Ba2MgSb2 [Cmc21, #36]
functional: r2SCAN
powder d: 6.02 pm/V
largest d with pump and harmonic polarised alike: 9.38 pm/V
Miller ratio: 0.013 pm/V

Bi2Te2S [R3m, #160]
functional: r2SCAN
powder d: 265 pm/V
largest d with pump and harmonic polarised alike: 387 pm/V
Miller ratio: 0.041 pm/V

zinc diarsenide (ZnAs2) [I4122, #98]
functional: r2SCAN
powder d: 0.00 pm/V
largest d with pump and harmonic polarised alike: 0.00 pm/V

CaAl2As2O7 [R32, #155]
functional: r2SCAN
powder d: 1.19 pm/V
largest d with pump and harmonic polarised alike: 1.73 pm/V
Miller ratio: 0.142 pm/V

CaSn3S4 [Pm, #6]
functional: r2SCAN
powder d: 157 pm/V
largest d with pump and harmonic polarised alike: 343 pm/V
Miller ratio: 0.081 pm/V

ordered CdSe0.25S0.75 [Pmn21, #31]
functional: r2SCAN
powder d: 8.67 pm/V
largest d with pump and harmonic polarised alike: 16.0 pm/V
Miller ratio: 0.087 pm/V

MgCdZn2S4 [I-42m]
functional: r2SCAN
powder d: 6.62 pm/V
largest d with pump and harmonic polarised alike: 9.05 pm/V
Miller ratio: 0.106 pm/V

ordered Mg0.5Zn0.5Se [Pmn21, #31]
functional: r2SCAN
powder d: 8.54 pm/V
largest d with pump and harmonic polarised alike: 12.5 pm/V
Miller ratio: 0.116 pm/V

MnAlSi [I4mm, #107]
functional: r2SCAN
powder d: 31.2 pm/V
largest d with pump and harmonic polarised alike: 76.6 pm/V
Miller ratio: 0.005 pm/V

Cu2SiO3 [Imm2, #44]
functional: r2SCAN
powder d: 7.03 pm/V
largest d with pump and harmonic polarised alike: 11.0 pm/V
Miller ratio: 0.146 pm/V

Ca2ZnWN4 [Pmn21]
functional: r2SCAN
powder d: 3.56 pm/V
largest d with pump and harmonic polarised alike: 6.39 pm/V
Miller ratio: 0.047 pm/V

ordered Sr0.5Ca0.5Te0.5Se0.5 [R3m, #160]
functional: r2SCAN
powder d: 0.17 pm/V
largest d with pump and harmonic polarised alike: 0.21 pm/V
Miller ratio: 0.002 pm/V

CaYAl3O7 [Cmm2, #35]
functional: r2SCAN
powder d: 0.24 pm/V
largest d with pump and harmonic polarised alike: 0.35 pm/V
Miller ratio: 0.026 pm/V

ordered PbZr0.5Ti0.5O3 [Cm, #8]
functional: r2SCAN
powder d: 7.88 pm/V
largest d with pump and harmonic polarised alike: 13.5 pm/V
Miller ratio: 0.072 pm/V

CsBiNb2O7 [Pmc21, #26]
functional: r2SCAN
powder d: 4.03 pm/V
largest d with pump and harmonic polarised alike: 8.65 pm/V
Miller ratio: 0.094 pm/V

C9H17NO6 [P21, #4]
functional: r2SCAN
powder d: 0.26 pm/V
largest d with pump and harmonic polarised alike: 0.42 pm/V
Miller ratio: 0.076 pm/V